Computed values

At the r²SCAN + SOC level, n-type carriers in barium molybdate (BaMoO$_4$) in I4$_1$/amd shows a Seebeck coefficient S at T = 900 K and doping concentration 1e+18 cm⁻³ of -654 μV/K, a Seebeck coefficient S at T = 900 K and doping concentration 1e+19 cm⁻³ of -456 μV/K, a Seebeck coefficient S at T = 900 K and doping concentration 1e+20 cm⁻³ of -262 μV/K and a Seebeck coefficient S at T = 900 K and doping concentration 1e+21 cm⁻³ of -95 μV/K.

At the HSE06 + SOC level, p-type transport in C$_{10}$H$_{24}$BrN$_2$NaO$_5$ in C2 (remark: The holes are so heavy that they may hop rather than move in bands, which the calculation assumes) shows a Seebeck coefficient S at T = 900 K and doping concentration 1e+18 cm⁻³ of 802 μV/K, a Seebeck coefficient S at T = 900 K and doping concentration 1e+19 cm⁻³ of 604 μV/K, a Seebeck coefficient S at T = 900 K and doping concentration 1e+20 cm⁻³ of 405 μV/K and a Seebeck coefficient S at T = 900 K and doping concentration 1e+21 cm⁻³ of 202 μV/K.

At the HSE06 + SOC level, n-type carriers in Mg$_2$InSbO$_6$ in R3 shows a Seebeck coefficient S at T = 900 K and doping concentration 1e+18 cm⁻³ of -495 μV/K, a Seebeck coefficient S at T = 900 K and doping concentration 1e+19 cm⁻³ of -299 μV/K and a Seebeck coefficient S at T = 900 K and doping concentration 1e+20 cm⁻³ of -126 μV/K.

At the HSE06 + SOC level, n-type carriers in indium monosulfide (InS) in Pnnm shows a Seebeck coefficient S at T = 900 K and doping concentration 1e+18 cm⁻³ of -588 μV/K, a Seebeck coefficient S at T = 900 K and doping concentration 1e+19 cm⁻³ of -391 μV/K, a Seebeck coefficient S at T = 900 K and doping concentration 1e+20 cm⁻³ of -205 μV/K and a Seebeck coefficient S at T = 900 K and doping concentration 1e+21 cm⁻³ of -100 μV/K.

According to HSE06 + SOC, n-type carriers in LaAu$_3$Sc$_4$O$_{12}$ in Im$\bar{3}$ has a Seebeck coefficient S at T = 900 K and doping concentration 1e+18 cm⁻³ of -784 μV/K, a Seebeck coefficient S at T = 900 K and doping concentration 1e+19 cm⁻³ of -586 μV/K, a Seebeck coefficient S at T = 900 K and doping concentration 1e+20 cm⁻³ of -388 μV/K and a Seebeck coefficient S at T = 900 K and doping concentration 1e+21 cm⁻³ of -197 μV/K.

According to r²SCAN + SOC, p-type transport in Hf$_2$ZrN$_4$ in Cmcm (remark: The undoped crystal's own electrons and holes change the coefficient by 10 μV/K or more up to 10¹⁸ per cm³ at 300 K, up to 10¹⁹ at 600 K and up to 10²⁰ at 900 K, and the second set's often at heavier doping and lower temperature too. Those values, of which some even have their sign reversed, hang on the gap, and on giving electrons and holes the same relaxation time. r2SCAN usually makes a gap too narrow. HSE06 gives these bands a gap of 0.72 eV) has a Seebeck coefficient S at T = 900 K and doping concentration 1e+18 cm⁻³ of -50 μV/K, a Seebeck coefficient S at T = 900 K and doping concentration 1e+19 cm⁻³ of -8 μV/K, a Seebeck coefficient S at T = 900 K and doping concentration 1e+20 cm⁻³ of 213 μV/K and a Seebeck coefficient S at T = 900 K and doping concentration 1e+21 cm⁻³ of 118 μV/K.

At the r²SCAN + SOC level, electrons in Ba3Ge2B6O16 in P-1 shows a Seebeck coefficient S at T = 900 K and doping concentration 1e+18 cm⁻³ of -583 μV/K, a Seebeck coefficient S at T = 900 K and doping concentration 1e+19 cm⁻³ of -386 μV/K, a Seebeck coefficient S at T = 900 K and doping concentration 1e+20 cm⁻³ of -197 μV/K and a Seebeck coefficient S at T = 900 K and doping concentration 1e+21 cm⁻³ of -52 μV/K.

According to r²SCAN + SOC, p-type transport in NASICON-type calcium zirconium phosphate (remark: The holes are so heavy that they may hop rather than move in bands, which the calculation assumes) has a Seebeck coefficient S at T = 900 K and doping concentration 1e+18 cm⁻³ of 800 μV/K, a Seebeck coefficient S at T = 900 K and doping concentration 1e+19 cm⁻³ of 602 μV/K, a Seebeck coefficient S at T = 900 K and doping concentration 1e+20 cm⁻³ of 403 μV/K and a Seebeck coefficient S at T = 900 K and doping concentration 1e+21 cm⁻³ of 208 μV/K.